tetragonal Li₂AgAsSe₄ in I4̄2m was studied in vdW-DF-C09, where its formation energy equals -0.5 eV/atom.
Within HSE, monoclinic ordered In₀.₁₂₅Ga₀.₃₇₅Al₀.₅As in C2 is found to have a formation energy of -0.5 eV/atom.
Within vdW-DF3-opt2, trigonal ZrTi₂Te₆ in P3̄1m is found to have a formation energy of -0.8 eV/atom.
tetragonal LaNiAgSi₂ in P4/nmm was studied in HSE (remark: doubtful: it includes the strain energy of another functional's geometry), where its formation energy equals -0.7 eV/atom.
Within HSE, orthorhombic Ir₃RhSn₂ in Pmn2₁ is found to have a formation energy of -0.2 eV/atom.
Within DFT-LDA, orthorhombic K₂AgSb in Cmcm is found to have a formation energy of -0.4 eV/atom.
monoclinic ordered H₃In₀.₅Ga₀.₅NF₃ in Cm was studied in GGA-PBEsol, where its formation energy equals -1.6 eV/atom.
orthorhombic ordered Ba₀.₅Sr₀.₅Cu₃O₄ in Immm was studied in HSE (remark: doubtful: it includes the strain energy of another functional's geometry), where its formation energy equals -1.3 eV/atom.
Within GGA-PBEsol, Sc5AsSe4 in Immm is found to have a formation energy of -1.7 eV/atom.
rhombohedral Hf₃N in R3̄c was studied in PET-OMAD-S (machine-learned potential), where its formation energy equals -1.1 eV/atom.
A two-dimensional structure of tetragonal ThNAt in P4/nmm (1 layer) was studied in r2SCAN+rVV10 (remark: doubtful: it includes the strain energy of another functional's geometry), where its formation energy equals -2.0 eV/atom.
Within GGA-PBEsol, orthorhombic Fe₅Co₄Si₃ in Imm2 is found to have a formation energy of -0.4 eV/atom.
MnFe3Al2B4 in Cm was studied in GGA-PBEsol, where its formation energy equals -0.4 eV/atom.
rhombohedral Ba₄N₂HBr in R3̄m was studied in GGA-PBEsol, where its formation energy equals -1.0 eV/atom.
Ta4NiP in P4/mcc was studied in optB86b-vdW (remark: doubtful: it includes the strain energy of another functional's geometry), where its formation energy equals -0.5 eV/atom.
Within WC, monoclinic TiWSi₄ in C2/m (remark: doubtful: it includes the strain energy of another functional's geometry) is found to have a formation energy of -0.3 eV/atom.
orthorhombic Sr₂LaIr₆Si₆ in Fmmm was studied in PET-OMAD-S (machine-learned potential), where its formation energy equals -1.0 eV/atom.
Within r2SCAN+D3(BJ), trigonal ordered Zr₀.₂₅Ti₀.₇₅Se₂ in P3̄m1 is found to have a formation energy of -1.4 eV/atom.
rhombohedral Ti₈Pb₃SiN₄ in R3̄m was studied in HSE, where its formation energy equals -1.0 eV/atom.
Within GGA-PBEsol, monoclinic FrCuAs in C2/m is found to have a formation energy of -0.2 eV/atom.
Within PET-OMat-S (machine-learned potential), monoclinic ordered CoSn₀.₅Ge₀.₅ in P2₁/c is found to have a formation energy of -0.1 eV/atom.
monoclinic Ga₂Si₂O₇ in P2₁/c was studied in GGA-PBEsol, where its formation energy equals -2.4 eV/atom.
Within BLYP, LaPdAgSn2 in P4/nmm (remark: doubtful: it includes the strain energy of another functional's geometry) is found to have a formation energy of -0.5 eV/atom.
Within DFT-LDA, monoclinic Cd₂TaNbO₇ in Cm (remark: doubtful: it includes the strain energy of another functional's geometry) is found to have a formation energy of -2.4 eV/atom.